DFT results

With r²SCAN+U, we obtain for Cr₃NaO₈ (C2/m, #12) a density ρ of 3.24 g cm⁻³ and a formation energy with respect to competing phases of -22 meV/atom.
With DFT (r2SCAN), we obtain for scandium monogermanide (Cmcm, #63) a density ρ of 5.12 g cm⁻³, a formation energy with respect to competing phases of -40 meV/atom, a cohesive energy of 4.84 eV/atom and a total DOS at the Fermi energy of 0.47 per eV per atom.
With DFT (r2SCAN), we obtain for GaCd₂CuTe₄ (I-4, #82) a density ρ of 5.82 g cm⁻³, a formation energy with respect to competing phases of 13 meV/atom and a cohesive energy of 2.69 eV/atom.
With r²SCAN+rVV10, we obtain for TcMg (P4/nmm, #129) a density ρ of 6.12 g cm⁻³, a formation energy with respect to competing phases of 5 meV/atom, a cohesive energy of 4.24 eV/atom and a total DOS at the Fermi energy of 0.40 per eV per atom.
Calculations on Na₂K (P-3m1, #164) with DFT (r2SCAN) yield a density ρ of 0.96 g cm⁻³, a formation energy with respect to competing phases of 33 meV/atom, a cohesive energy of 0.97 eV/atom and a total DOS at the Fermi energy of 0.54 per eV per atom.
With optB86b-vdW, we obtain for LaThN2 (R-3m) a density ρ of 9.35 g cm⁻³, a formation energy with respect to competing phases of -11 meV/atom and a total DOS at the Fermi energy of 0.34 per eV per atom.
Calculations on CdMgTe₂ (P-4m2, #115) with DFT (r2SCAN) yield a density ρ of 4.72 g cm⁻³, a formation energy with respect to competing phases of 3 meV/atom and a cohesive energy of 2.64 eV/atom.
With r²SCAN+rVV10, we obtain for Bi₆TiO₁₆P₂ (C2, #5) a density ρ of 7.98 g cm⁻³, a formation energy with respect to competing phases of -16 meV/atom and a cohesive energy of 4.90 eV/atom.
With DFT (r2SCAN), we obtain for Ca6RhPt (P-31c) a density ρ of 3.30 g cm⁻³, a formation energy with respect to competing phases of 39 meV/atom, a cohesive energy of 3.40 eV/atom and a total DOS at the Fermi energy of 0.53 per eV per atom.
With DFT (r2SCAN), we obtain for VTi₂ZnN₂ (P6₃/mmc, #194) a density ρ of 5.67 g cm⁻³, a formation energy with respect to competing phases of 178 meV/atom, a cohesive energy of 5.35 eV/atom and a total DOS at the Fermi energy of 0.40 per eV per atom.
With r²SCAN+rVV10, we obtain for Sc₂GeTe₄ (P2/m, #10) a density ρ of 5.49 g cm⁻³ and a cohesive energy of 4.20 eV/atom.
Calculations on MgSr₂As₂ (Ibam, #72) with r²SCAN+rVV10 yield a density ρ of 4.12 g cm⁻³, a formation energy with respect to competing phases of 26 meV/atom and a cohesive energy of 3.62 eV/atom.
With vdW-DF3-opt2, we obtain for MgSb2Te4 (R-3m) a density ρ of 5.96 g cm⁻³ and a formation energy with respect to competing phases of 10 meV/atom.
Calculations on CaLaAgF6 (P-6) with DFT (r2SCAN) yield a density ρ of 5.40 g cm⁻³ and a cohesive energy of 5.23 eV/atom.
Calculations on NiMgP₄O₁₂ (C2/c, #15) with r²SCAN+U yield a density ρ of 3.16 g cm⁻³ and a formation energy with respect to competing phases of -2 meV/atom.
With DFT-PBEsol, we obtain for Sn₄Zr₈CN₃ (P-3m1, #164) a density ρ of 7.66 g cm⁻³, a formation energy with respect to competing phases of 13 meV/atom and a total DOS at the Fermi energy of 0.42 per eV per atom.
Calculations on In₄Co (Im-3m, #229) with r²SCAN+rVV10 yield a density ρ of 7.63 g cm⁻³, a formation energy with respect to competing phases of 27 meV/atom, a cohesive energy of 3.10 eV/atom and a total DOS at the Fermi energy of 0.48 per eV per atom.
With r²SCAN+rVV10, we obtain for Na2Bi4O7 (C2/c) a density ρ of 7.00 g cm⁻³, a formation energy with respect to competing phases of 21 meV/atom and a cohesive energy of 3.93 eV/atom.
Calculations on In₄Ac (Imma, #74) with r²SCAN+rVV10 yield a density ρ of 8.18 g cm⁻³, a formation energy with respect to competing phases of 5 meV/atom, a cohesive energy of 3.34 eV/atom and a total DOS at the Fermi energy of 0.44 per eV per atom.
Calculations on BaAg2GeS4 (I-42m) with r²SCAN+rVV10 yield a density ρ of 4.95 g cm⁻³, a formation energy with respect to competing phases of -31 meV/atom and a cohesive energy of 4.05 eV/atom. As measured, it has a density of 4.93 g/cm³ (tetragonal, calculated from X-ray cell).
With r²SCAN+U, we obtain for kagome-staircase nickel orthovanadate a density ρ of 4.85 g cm⁻³ and a formation energy with respect to competing phases of -24 meV/atom. Experimentally, it has a density of 4.86 g/cm³ (powder, X-ray density, X-ray and neutron diffraction).
Calculations on Sn₆Co₃V₃Er (P6mm, #183) with DFT (r2SCAN) yield a density ρ of 8.80 g cm⁻³, a formation energy with respect to competing phases of 64 meV/atom and a total DOS at the Fermi energy of 0.41 per eV per atom.
With r²SCAN+rVV10, we obtain for In₅Se₅Br (P2₁/m, #11) (without spin polarization) a density ρ of 5.91 g cm⁻³ and a cohesive energy of 3.24 eV/atom.
Calculations on crednerite (MnCuO₂) with DFT (r2SCAN) yield a density ρ of 5.46 g cm⁻³, a formation energy with respect to competing phases of -3 meV/atom and a cohesive energy of 4.72 eV/atom. Experiment gives it a density of 5.3 g/cm³ (crednerite).